DFT (r2SCAN) gives trigonal Ta3NbGa2B2 (#156) a Ta 5d projected DOS at the Fermi level (states/eV per Ta atom) of 0.34, a Nb 4d projected DOS at the Fermi level (states/eV per Nb atom) of 0.38, a Ga 4s projected DOS at the Fermi level (states/eV per Ga atom) of 0.006, a Ga 4p projected DOS at the Fermi level (states/eV per Ga atom) of 0.11 and a B 2p projected DOS at the Fermi level (states/eV per B atom) of 0.022.
r²SCAN+rVV10 gives Ag2HgCl4 (I-4) a V/N of 24 A^3/atom.